- bare Co(0001) slab, surface Co atom (bonded to 9 Co, and to C and O of the adsorbate; 0.1 Å above the adsorbate-free surface's top heavy atom) beside the adsorbed product of the step OMe* → H2C=O* + H* (earlier: OMe is adsorbed alone), adsorbed at an areal density of 1.19/nm²: PBEsol ΔSCF on r2SCAN+rVV10 geometries (remark: its calibration, in a metal, may not carry over; the product may have lower forms; about the mean of a spin-split line) Co 2p3/2 binding energy (referenced to the Fermi level, calibrated to one measured line) 778.32 eV
- p(2×1)-O/Mo(110) (0.5 ML, threefold hollow), Co atom (in C12H10Co2O6; bonded to 4 C and Co, and to 2 Mo of the surface) of reacted dicobalt hexacarbonyl tert-butylacetylene (rearranged), adsorbed at an areal density of 0.55/nm²: RPBE ΔSCF on r2SCAN+rVV10 geometries (remark: its lab check passed, but had no case like this; its calibration, in a metal, may not carry over; other products may be lower; less sure for a transition metal in a compound) Co 2p3/2 binding energy (referenced to the Fermi level, calibrated to one measured line) 779.84 eV